DFT results

Compound & Space group & Theory & Remark & Energy relative to the composition-weighted average of LiGeP and LiGeAs in their R3m forms [meV atom⁻¹] \\
\hline
Li4Ge4As3P & R3m & DFT (PBEsol) & doubtful: the cell and its end members may not have kept one structure & 1.493 \\
Li$_{2}$Ge$_{2}$AsP & Pm, #6 & PET-OMat-S (machine-learned potential) & doubtful: the cell and its end members may not have kept one structure & 3.751 \\